First-principles data

Formula  Symmetry  System  Functional  Remark  Result
ordered Zr0.5Ti0.5N  #12  R-3m ordered phase  LAK  -  electronic DOS in a window of about ±0.4 eV centered on the Fermi energy 0.383 states/eV per atom
YSc4N5  #87  -  DFT (PBE)  doubtful: the gap is so narrow that the bands may be crossed or inverted  calculated smallest direct gap 0.585 eV